Calculated properties

## vivianite (Fe3(PO4)2·8H2O)
r2SCAN+U+rVV10 results
ΔEf: -1.5 eV/atom

## monoclinic CaLaO2(O2) (Cm)
DFT (r2SCAN) results
ΔEf: -2.5 eV/atom

## paralaurionite (lead hydroxychloride)
r2SCAN+rVV10 results
ΔEf: -1.3 eV/atom
experiment: Pb(OH)Cl (laurionite, Pnma): formation enthalpy -110.1 kcal/mol

## monoclinic LaMnTeO6 (C2/c)
r2SCAN+U results
ΔEf: -2.3 eV/atom

## monoclinic SnTaNbO6 (Cm)
r2SCAN+rVV10 results
ΔEf: -2.6 eV/atom

## orthorhombic K2NaAlP2 (Ibam)
r2SCAN+rVV10 results
ΔEf: -0.7 eV/atom

## monoclinic K2LiBO3 (C2)
DFT (r2SCAN) results
ΔEf: -2.2 eV/atom

## rhombohedral zinc phosphorus triselenide (R-3)
r2SCAN+rVV10 results
ΔEf: -0.4 eV/atom

## monoclinic Sr2Ag(PO4)2 (C2/m)
DFT (r2SCAN) results
ΔEf: -2.6 eV/atom

## Sr3MgCoO6 (C2/c)
r2SCAN+U results
ΔEf: -2.6 eV/atom

## monoclinic Rb3InOS2 (C2/m)
r2SCAN+rVV10 results
ΔEf: -1.4 eV/atom

## tetragonal MgMnTe2 (P-4m2)
r2SCAN+rVV10 results
ΔEf: -0.8 eV/atom

## orthorhombic lutetium scandate (Pnma)
DFT (r2SCAN) results
ΔEf: -3.8 eV/atom

## rhombohedral Ba3CaPdO6 (R-3c)
DFT (r2SCAN) results
ΔEf: -2.5 eV/atom

## orthorhombic HgCdSe2 (Pmn2_1)
r2SCAN+rVV10 results
ΔEf: -0.5 eV/atom

## rhombohedral magnesium sulfide (R3m)
DFT (r2SCAN) results
ΔEf: -1.6 eV/atom
experiment: MgS (Fm-3m): formation enthalpy -347 kJ/mol, or -1.8 eV/atom (298 K)

## SiO2 (I-43m)
DFT (r2SCAN) results
ΔEf: -3.0 eV/atom
experiment: SiO2 (cristobalite): formation enthalpy -909.5 kJ/mol (298 K, marked uncertain)

## pyrite-type platinum dioxide
DFT (r2SCAN) results
ΔEf: -0.6 eV/atom
experiment: PtO2 (phase not stated): formation enthalpy -134 kJ/mol (298 K)

## orthorhombic SrNb2O4 (Pbcm)
DFT (r2SCAN) results
ΔEf: -2.9 eV/atom

## tetragonal Sr2CuO2I2 (I4/mmm)
r2SCAN+rVV10 results
ΔEf: -2.0 eV/atom

## rhombohedral Ba3MgIrO6 (R-3c)
DFT (r2SCAN) results
ΔEf: -2.4 eV/atom

## monoclinic Ba3Ta2S8 (P2/m)
r2SCAN+rVV10 results
ΔEf: -1.8 eV/atom

## Cd3BeSe4 (P-43m)
r2SCAN+rVV10 results
ΔEf: -0.7 eV/atom

## ZnMoO4 (P21/c)
DFT (r2SCAN) results
ΔEf: -2.0 eV/atom
experiment: ZnMoO4 (P-1): formation enthalpy -1139.7 kJ/mol, or -1.9687 eV/atom